First-principles data

## a-GaZnO (Ga:Zn = 2:1), Ga atom (bonded to 4 O; 2.43 Å from the defect) at interstitial H (charge +1; as a hydroxyl; nearest metals Ga at 2.4 Å, Zn at 2.5 Å, Zn at 2.6 Å, Ga at 2.8 Å and Ga at 3.1 Å)
r²SCAN results
remark: not checked against measurements; a learned potential made the glass; without the cell's charged background, about 0.2 eV higher per unit of positive charge; with the core hole its sign may differ
ΔEB(Ga 1s, initial state) with respect to the pristine-film Ga average: 0.49 eV
initial-state Ga 1s core-level binding energy shift relative to the same atom in the defect-free structure: 0.74 eV

## amorphous 1:4:1 indium-gallium-zinc oxide, Ga atom (bonded to 5 O; 3.09 Å from the defect) at interstitial H (charge -1; as H on metal; nearest metals In at 1.8 Å, In at 3.0 Å, Ga at 3.1 Å, Ga at 3.2 Å and Ga at 3.2 Å)
r²SCAN results
remark: not checked against measurements; a learned potential made the glass; usually not the lowest form at this charge; includes a lasting rearrangement of the glass; without the cell's charged background, about 0.2 eV higher per unit of positive charge; with the core hole its sign may differ
ΔEB(Ga 1s, initial state) with respect to the pristine-film Ga average: 0.06 eV
initial-state Ga 1s core-level binding energy shift relative to the same atom in the defect-free structure: 0.28 eV

## a-InGaO (In:Ga = 2:1), Ga atom (bonded to 4 O; 2.08 Å from the defect) at an O vacancy (charge +2; the missing O was bonded to 2 In and 2 Ga; nearest metals In at 1.8 Å, Ga at 2.1 Å, In at 2.2 Å, Ga at 2.6 Å and Ga at 3.4 Å)
r²SCAN results
remark: not checked against measurements; a learned potential made the glass; includes a lasting rearrangement of the glass; without the cell's charged background, about 0.2 eV higher per unit of positive charge; with the core hole its sign may differ
ΔEB(Ga 1s, initial state) with respect to the pristine-film Ga average: 0.28 eV
initial-state Ga 1s core-level binding energy shift relative to the same atom in the defect-free structure: 0.32 eV

## amorphous 2:3:1 indium-gallium-zinc oxide, Ga atom (bonded to 5 O; 4.00 Å from the defect) at an O vacancy (charge 0; the missing O was bonded to 1 In, 1 Ga and 1 Zn; nearest metals In at 1.8 Å, Ga at 2.0 Å, Zn at 2.2 Å, In at 3.3 Å and In at 3.5 Å)
r²SCAN results
remark: not checked against measurements; a learned potential made the glass; includes a lasting rearrangement of the glass; with the core hole its sign may differ
ΔEB(Ga 1s, initial state) with respect to the pristine-film Ga average: 0.17 eV
initial-state Ga 1s core-level binding energy shift relative to the same atom in the defect-free structure: -0.11 eV

## a-GaZnO (Ga:Zn = 1:2), Ga atom (bonded to 4 O; 3.89 Å from the defect) at an O vacancy holding two H (charge 0; as two H on metals; the missing O was bonded to 1 Ga and 3 Zn; nearest metals Ga at 1.7 Å, Zn at 2.2 Å, Zn at 2.4 Å, Zn at 2.5 Å and Zn at 3.3 Å)
r²SCAN results
remark: not checked against measurements; a learned potential made the glass; includes a lasting rearrangement of the glass; with the core hole its sign may differ
ΔEB(Ga 1s, initial state) with respect to the pristine-film Ga average: 0.16 eV
initial-state Ga 1s core-level binding energy shift relative to the same atom in the defect-free structure: 0.08 eV

## amorphous In-Ga-Zn oxide (In:Ga:Zn = 1:2:1), Ga atom (bonded to 5 O; 3.12 Å from the defect) at interstitial H (charge +1; as a hydroxyl; nearest metals Ga at 2.4 Å, Ga at 2.4 Å, Zn at 2.6 Å, Zn at 2.7 Å and In at 2.8 Å)
r²SCAN results
remark: not checked against measurements; a learned potential made the glass; without the cell's charged background, about 0.2 eV higher per unit of positive charge; with the core hole its sign may differ
ΔEB(Ga 1s, initial state) with respect to the pristine-film Ga average: -0.01 eV
initial-state Ga 1s core-level binding energy shift relative to the same atom in the defect-free structure: 0.14 eV

## amorphous 2:1:2 indium-gallium-zinc oxide, Ga atom (bonded to 4 O; 2.68 Å from the defect) at interstitial H (charge +1; as a hydroxyl; nearest metals Zn at 2.4 Å, Zn at 2.4 Å, In at 2.5 Å, In at 2.6 Å and Ga at 2.7 Å)
r²SCAN results
remark: not checked against measurements; a learned potential made the glass; without the cell's charged background, about 0.2 eV higher per unit of positive charge; with the core hole its sign may differ
ΔEB(Ga 1s, initial state) with respect to the pristine-film Ga average: 0.44 eV
initial-state Ga 1s core-level binding energy shift relative to the same atom in the defect-free structure: 0.24 eV

## amorphous 3:2:1 indium-gallium-zinc oxide, Ga atom (bonded to 4 O; 3.31 Å from the defect) at an O vacancy holding one H (charge -1; as H on metal; the missing O was bonded to 2 In, 1 Ga and 1 Zn; nearest metals Ga at 1.9 Å, Zn at 2.1 Å, In at 2.2 Å, In at 2.4 Å and In at 3.6 Å)
r²SCAN results
remark: not checked against measurements; a learned potential made the glass; it may ionize in a larger cell; metals trap two of the electrons, and in HSE06 such forms are almost never as stable as charge +1; without the cell's charged background, about 0.2 eV higher per unit of positive charge; with the core hole its sign may differ
ΔEB(Ga 1s, initial state) with respect to the pristine-film Ga average: -0.04 eV
initial-state Ga 1s core-level binding energy shift relative to the same atom in the defect-free structure: 0.00 eV

## a-InGaO (In:Ga = 1:5), Ga atom (bonded to 5 O; 3.87 Å from the defect) at an O vacancy (charge 0; the missing O was bonded to 3 Ga; nearest metals Ga at 1.7 Å, Ga at 2.2 Å, Ga at 2.2 Å, Ga at 3.4 Å and Ga at 3.5 Å)
r²SCAN results
remark: not checked against measurements; a learned potential made the glass; includes a lasting rearrangement of the glass; with the core hole its sign may differ
ΔEB(Ga 1s, initial state) with respect to the pristine-film Ga average: -0.13 eV
initial-state Ga 1s core-level binding energy shift relative to the same atom in the defect-free structure: 0.15 eV

## amorphous Ga-Zn oxide (Ga:Zn = 1:1), Ga atom (bonded to 4 O; 3.65 Å from the defect) at an O vacancy holding one H (charge +1; as H on metal; the missing O was bonded to 1 Ga and 3 Zn; nearest metals Zn at 2.0 Å, Zn at 2.0 Å, Ga at 2.1 Å, Zn at 2.1 Å and Ga at 3.2 Å)
r²SCAN results
remark: not checked against measurements; a learned potential made the glass; without the cell's charged background, about 0.2 eV higher per unit of positive charge; with the core hole its sign may differ
ΔEB(Ga 1s, initial state) with respect to the pristine-film Ga average: 0.47 eV
initial-state Ga 1s core-level binding energy shift relative to the same atom in the defect-free structure: 0.19 eV

## a-GaZnO (Ga:Zn = 5:1), Ga atom (bonded to 5 O; 3.84 Å from the defect) at an O vacancy holding one H (charge +1; as H on metal; the missing O was bonded to 2 Ga and 1 Zn; nearest metals Ga at 1.6 Å, Zn at 2.3 Å, Ga at 2.8 Å, Ga at 2.8 Å and Ga at 3.2 Å)
r²SCAN results
remark: not checked against measurements; a learned potential made the glass; without the cell's charged background, about 0.2 eV higher per unit of positive charge; with the core hole its sign may differ
ΔEB(Ga 1s, initial state) with respect to the pristine-film Ga average: -0.07 eV
initial-state Ga 1s core-level binding energy shift relative to the same atom in the defect-free structure: -0.08 eV

## amorphous InGaZnO4 of low density (5.53 g/cm³), Ga atom (bonded to 4 O; 3.92 Å from the defect) at an O vacancy (charge +2; the missing O was bonded to 1 In, 1 Ga and 2 Zn; nearest metals Zn at 1.5 Å, Ga at 2.3 Å, In at 2.4 Å, Ga at 3.2 Å and Zn at 3.3 Å)
r²SCAN results
remark: not checked against measurements; a learned potential made the glass; without the cell's charged background, about 0.2 eV higher per unit of positive charge; with the core hole its sign may differ
ΔEB(Ga 1s, initial state) with respect to the pristine-film Ga average: -0.04 eV
initial-state Ga 1s core-level binding energy shift relative to the same atom in the defect-free structure: 0.41 eV

## a-InGaO (In:Ga = 1:1), Ga atom (neighbours O at 1.84, 1.88 and 1.92 Å; H at 1.55 Å; nearest metal In at 3.02 Å; 1.55 Å from the defect) at interstitial H (charge -1; as H on metal; nearest metals Ga at 1.5 Å, In at 2.3 Å, Ga at 3.2 Å, In at 3.3 Å and Ga at 3.3 Å)
r²SCAN results
remark: not checked against measurements; a learned potential made the glass; usually not the lowest form at this charge; without the cell's charged background, about 0.2 eV higher per unit of positive charge; with the core hole its sign may differ
ΔEB(Ga 1s, initial state) with respect to the pristine-film Ga average: 0.11 eV
initial-state Ga 1s core-level binding energy shift relative to the same atom in the defect-free structure: -0.02 eV

## a-InGaO (In:Ga = 1:2), Ga atom (bonded to 4 O; 3.33 Å from the defect) at interstitial H (charge +1; as a hydroxyl; nearest metals Ga at 2.5 Å, Ga at 2.7 Å, Ga at 2.7 Å, In at 2.7 Å and Ga at 3.3 Å)
r²SCAN results
remark: not checked against measurements; a learned potential made the glass; without the cell's charged background, about 0.2 eV higher per unit of positive charge; with the core hole its sign may differ
ΔEB(Ga 1s, initial state) with respect to the pristine-film Ga average: 0.40 eV
initial-state Ga 1s core-level binding energy shift relative to the same atom in the defect-free structure: 0.08 eV

## amorphous Ga2O3, Ga atom (bonded to 4 O; 3.36 Å from the defect) at an O vacancy (charge +2; the missing O was bonded to 4 Ga; nearest metals Ga at 2.1 Å, Ga at 2.2 Å, Ga at 2.3 Å, Ga at 2.5 Å and Ga at 3.4 Å)
r²SCAN results
remark: not checked against measurements; a learned potential made the glass; without the cell's charged background, about 0.2 eV higher per unit of positive charge; with the core hole its sign may differ
ΔEB(Ga 1s, initial state) with respect to the pristine-film Ga average: 0.26 eV
initial-state Ga 1s core-level binding energy shift relative to the same atom in the defect-free structure: 0.12 eV

## amorphous 1:3:2 indium-gallium-zinc oxide, Ga atom (bonded to 3 O and 1 H; to 4 O without the defect; 1.74 Å from the defect) at an O vacancy holding one H (charge +1; as H on metal; the missing O was bonded to 3 Ga; nearest metals Ga at 1.8 Å, Ga at 1.8 Å, Ga at 3.3 Å, Ga at 3.4 Å and Ga at 3.4 Å)
r²SCAN results
remark: not checked against measurements; a learned potential made the glass; without the cell's charged background, about 0.2 eV higher per unit of positive charge; with the core hole its sign may differ
ΔEB(Ga 1s, initial state) with respect to the pristine-film Ga average: 0.73 eV
initial-state Ga 1s core-level binding energy shift relative to the same atom in the defect-free structure: 0.47 eV

## a-InGaO (In:Ga = 3:1), Ga atom (bonded to 6 O; 2.93 Å from the defect) at interstitial H (charge -1; as H on metal; nearest metals In at 1.8 Å, In at 2.3 Å, Ga at 2.4 Å, Ga at 2.6 Å and Ga at 2.9 Å)
r²SCAN results
remark: not checked against measurements; a learned potential made the glass; it may ionize in a larger cell; usually not the lowest form at this charge; without the cell's charged background, about 0.2 eV higher per unit of positive charge; with the core hole its sign may differ
ΔEB(Ga 1s, initial state) with respect to the pristine-film Ga average: 0.01 eV
initial-state Ga 1s core-level binding energy shift relative to the same atom in the defect-free structure: -0.01 eV

## amorphous 2:1:1 indium-gallium-zinc oxide, Ga atom (bonded to 4 O; 2.97 Å from the defect) at an O vacancy holding one H (charge +1; as H on metal; the missing O was bonded to 3 In and 1 Zn; nearest metals In at 2.0 Å, Zn at 2.0 Å, In at 2.3 Å, In at 2.4 Å and Ga at 3.2 Å)
r²SCAN results
remark: not checked against measurements; a learned potential made the glass; without the cell's charged background, about 0.2 eV higher per unit of positive charge; with the core hole its sign may differ
ΔEB(Ga 1s, initial state) with respect to the pristine-film Ga average: 0.11 eV
initial-state Ga 1s core-level binding energy shift relative to the same atom in the defect-free structure: 0.06 eV

## amorphous 2:1:3 indium-gallium-zinc oxide, Ga atom (neighbours O at 1.80, 1.87 and 1.88 Å; H at 1.61 Å; nearest metal Zn at 2.88 Å; 1.61 Å from the defect) at interstitial H (charge -1; as H on metal; nearest metals Ga at 1.6 Å, In at 2.1 Å, In at 2.9 Å, Zn at 3.4 Å and Ga at 3.7 Å)
r²SCAN results
remark: not checked against measurements; a learned potential made the glass; usually not the lowest form at this charge; includes a lasting rearrangement of the glass; without the cell's charged background, about 0.2 eV higher per unit of positive charge; with the core hole its sign may differ
ΔEB(Ga 1s, initial state) with respect to the pristine-film Ga average: 0.49 eV
initial-state Ga 1s core-level binding energy shift relative to the same atom in the defect-free structure: 0.45 eV